Computed values

* dehydrated a-SiO2 (1.4 free OH nm⁻², strained and exposed Si), SiHCl3 adsorbed, 1.45 nm² supercell: transition-state theory on ωB97M-V//r²SCAN+rVV10 (remark: not checked against measurements; one patch of a glass that a learned potential made; the slab has a lower form) activation energy for molecular desorption from the Arrhenius equation at 250 °C 0.52 eV, lg(k_des/s⁻¹), molecular desorption, T = 150 °C 9.8, lg(k_des/s⁻¹), molecular desorption, T = 250 °C 11.0, lg(k_des/s⁻¹), molecular desorption, T = 350 °C 11.8, lg(k_des/s⁻¹), molecular desorption, T = 450 °C 12.3
* a-Si3N4 surface bearing 4.3 NH2 groups and 4.3 NH groups per nm², (cyclopentadienyl)tris(dimethylamido)hafnium adsorbed on a full inhibitor layer of butylamine (bound by BuNH2 → C4H11N*; 1.7 per nm²), less one molecule per cell,, 1.16 nm² supercell: transition-state theory on rev-vdW-DF2//r²SCAN+rVV10 (remark: not checked against measurements; one patch of a glass that a learned potential made; the slab has a lower form; with estimated vibrations) activation energy for molecular desorption from the Arrhenius equation at 250 °C 0.94 eV, lg(k_des/s⁻¹), molecular desorption, T = 150 °C 7.8, lg(k_des/s⁻¹), molecular desorption, T = 250 °C 10.0, lg(k_des/s⁻¹), molecular desorption, T = 350 °C 11.5
* (2×1) oxygen-covered W(110) surface (½ ML in threefold sites), tetrakis(ethylmethylamido)hafnium adsorbed, 1.13 nm² supercell: transition-state theory on r²SCAN+rVV10 (remark: not checked against measurements; crowded by its periodic images) activation energy for molecular desorption from the Arrhenius equation at 250 °C 2.58 eV, log10(ν_des / s⁻¹) for desorption of the intact molecule at 250 °C 24.1, lg(k_des/s⁻¹), molecular desorption, T = 150 °C -6.6, lg(k_des/s⁻¹), molecular desorption, T = 250 °C -0.7, lg(k_des/s⁻¹), molecular desorption, T = 350 °C 3.3, lg(k_des/s⁻¹), molecular desorption, T = 450 °C 6.1